Calculated properties

* AlNi [Pm3̄m], vacancy-mediated Bi diffusion, on the Al sublattice, in a pair with one Al vacancy: optB86b-vdW on r2SCAN geometries (remark: not checked against measurements; an upper bound; activation energies built on it missed their lab check) migration barrier in all three dimensions 2.28 eV, E_saddle,max (solute hops) − E_min (solute–vacancy pair) 1.09 eV
* rutile GeO₂ [P4₂/mnm], V_Ge-mediated W_Ge diffusion, path: the lowest for long-range travel along one line, charge -2: HSE (remark: not checked against measurements) migration barrier E_m 4.63 eV, volume of migration, defined as +∂E_m/∂p 7.7 Å^3, dE_m/dε for in-plane biaxial strain, (001) plane (ε > 0 in tension) -143 meV/%, dE_m/dε (uniaxial stress ∥ [100], tensile ε > 0) -39 meV/%
* Mo3Si [Pm-3n], Sn migration by the vacancy mechanism, on Mo's site, paired with a vacancy of Mo: RPBE on r2SCAN geometries (remark: not checked against measurements; an upper bound; activation energies built on it missed their lab check) activation energy for migration in the [010] direction 3.24 eV, upper bound on the barrier to 3D long-range migration, E_m 3.49 eV, E_saddle,max (solute hops) − E_min (solute–vacancy pair) 1.84 eV
* B₂Ti [P6/mmm], vacancy-mediated Zr diffusion, on the Ti sublattice, in a pair with one Ti vacancy: PBEsol on r2SCAN geometries (remark: not checked against measurements; activation energies built on it missed their lab check) migration barrier within the (001) plane 6.46 eV, upper bound on the barrier to 3D long-range migration, E_m 11.01 eV, E_saddle,max (solute hops) − E_min (solute–vacancy pair) 6.46 eV
* HfN [Fm3̄m], In interstitial migration: r²SCAN (remark: not checked against measurements) migration barrier in all three dimensions 3.29 eV, solution energy at the highest saddle point, relative to bulk In 16.32 eV, ΔE (true interstitial − most stable form, on a host atom's site) 2.81 eV, E_m for the direct interstitial mechanism, solute never residing on a host site 0.48 eV
* MoSi₂ [I4/mmm], vacancy-mediated Co diffusion, on the Mo sublattice, in a pair with one Mo vacancy: PBEsol on r2SCAN geometries (remark: not checked against measurements; an upper bound; a lower path may be missing; activation energies built on it missed their lab check) migration barrier within the (001) plane 5.98 eV, upper bound on the barrier to 3D long-range migration, E_m 6.42 eV, E_saddle,max (solute hops) − E_min (solute–vacancy pair) 3.45 eV
* NTi₂ [P4₂/mnm], Ir interstitial migration: r²SCAN (remark: not checked against measurements; a lower, disordered structure isn't counted) activation energy for migration in the [001] direction 0.55 eV, migration barrier in all three dimensions 2.15 eV, solution energy at the highest saddle point, relative to bulk Ir 4.45 eV
* diffusion of the pair of substitutional Cl and a vacancy on Sc sites in bulk L12 Al3Sc: RPBE (remark: not checked against measurements; a path might leave an antisite behind) migration activation energy 2.34 eV
* MoP [P6̄m2], vacancy-mediated La diffusion, on the Mo sublattice, in a pair with one Mo vacancy: PBEsol on r2SCAN geometries (remark: not checked against measurements; a structure wasn't relaxed in its final electronic state; a saddle isn't fully relaxed; an upper bound; activation energies built on it missed their lab check) migration barrier within the (001) plane 4.14 eV, upper bound on the barrier to 3D long-range migration, E_m 5.74 eV, E_saddle,max (solute hops) − E_min (solute–vacancy pair) 1.27 eV
* CTa [Fm3̄m], vacancy-mediated La diffusion, on the Ta sublattice, in a pair with one Ta vacancy: optB86b-vdW on r2SCAN geometries (remark: not checked against measurements; activation energies built on it missed their lab check) migration barrier in all three dimensions 4.96 eV, E_saddle,max (solute hops) − E_min (solute–vacancy pair) 2.99 eV
* diffusion of the interstitial F in bulk CoSi2: RPBE (remark: the same calculation in r2SCAN missed its lab check; some host atoms leave their sites in the lowest form) migration activation energy 1.36 eV
* Al [Fm3̄m], vacancy-mediated W diffusion, on the Al sublattice, in a pair with one Al vacancy: r²SCAN (remark: not checked against measurements) migration barrier in all three dimensions 2.76 eV, E_saddle,max (solute hops) − E_min (solute–vacancy pair) 2.76 eV, vacancy–solute binding energy, positive for attraction 0.06 eV
* Nb [Im-3m], Ca migration by the vacancy mechanism, on Nb's site, paired with a vacancy of Nb: PBEsol on r2SCAN geometries (remark: not checked against measurements) migration barrier in all three dimensions 0.96 eV, E_saddle,max (solute hops) − E_min (solute–vacancy pair) 0.04 eV, vacancy–solute binding energy, positive for attraction 1.02 eV
* diffusion of the pair of substitutional Ag and a vacancy on Si sites along the (114)[1-10] symmetric tilt grain boundary in C11b WSi2: RPBE (remark: not checked against measurements) energy barrier to migration along [11̄0] 1.73 eV, energy barrier to migration along [221̄] 3.39 eV, excess migration barrier over bulk for the easiest direction 1.01 eV
* body-centered cubic W, V_W-mediated Zr_W diffusion, path: the lowest for long-range travel: RPBE migration barrier E_m 1.71 eV
* diffusion of the interstitial Al along the Σ5 (310)[001] symmetric tilt grain boundary in rock-salt TiN: RPBE (remark: not checked against measurements) energy barrier to migration along [001] 3.35 eV, energy barrier to migration along [13̄0] 3.21 eV, excess migration barrier over bulk for the easiest direction 1.46 eV, migration barrier in the easiest direction minus the bulk's, plus the segregation energy -4.70 eV